DFT results

FeCo2Ni [P3m1, No. 156] (on the lattice of IrCo2Ni) was studied in GGA-PBE, where its ⟨dNN⟩ equals 2.508 Å and its average Fe-site bond length (12 nearest neighbors) equals 2.600 Å.